{"compound": "SrLaMnNbO6", "space_group": "Pc, No. 7", "method": "r2SCAN+U", "computed least direct gap [eV]": 2.47}
{"compound": "SrV6O11", "space_group": "Cc, No. 9", "method": "r2SCAN+U", "computed least direct gap [eV]": 0.45}
{"compound": "YScSi2O7", "space_group": "C2, No. 5", "method": "r2SCAN", "computed least direct gap [eV]": 5.51}
{"compound": "GaCrF6", "space_group": "R-3, No. 148", "method": "r2SCAN+U", "computed least direct gap [eV]": 3.60}